Crystal, Space group, Case, Theory, Remark, Result
the gas-phase dissociative electron attachment e⁻ + RuO3F → RuO2F + O⁻, -, -, CCSD(T)//ωB97X-D3(BJ), not checked against measurements; some of this molecule's thresholds have a large triples correction, minimum energy thermochemically required for the reaction at 0 K 1.82 eV
titanium monosilicide, "Pnma, orthorhombic", "N bound to the Ti vacancy, N neighboring 2 Si and 3 Ti, vacancy creation included, reference states: N2(g) for added N, elemental titanium for removed Ti", r²SCAN+rVV10 on rescaled r²SCAN geometries, not checked against measurements, solution energy E_sol excluding zero-point energy 3.22 eV; zero-point-corrected dissolution energy (zero-point term from r²SCAN) 3.23 eV
rutile tin dioxide, -, "titanium atom occupying a tin lattice site (TiSn), neutral, defect concentration 1 × 10²⁰ cm⁻³", r²SCAN + T-matrix and Boltzmann transport, this method missed its lab check, "κL (⊥ c, 300 K) 37.0 W m-1 K-1; phonon thermal conductivity parallel to the c-axis at T = 300 K 53.1 W m-1 K-1"
"OH-terminated SiO2(101) (α-cristobalite, single silanols, 4.9 OH nm⁻²)", -, "etch step (*O)Si(CH3)3 + H2O(g) → *OH + Si(CH3)3(OH)(g) (H2O breaking the last Si-O back bond), simulation cell of 1.63 nm²", rev-vdW-DF2//r²SCAN+rVV10, r2SCAN+rVV10 missed its lab check on barriers, activation energy from the adsorbed state 1.59 eV; relative TS energy (separated reactants = 0) 0.98 eV; backward barrier from the surface-bound products 1.45 eV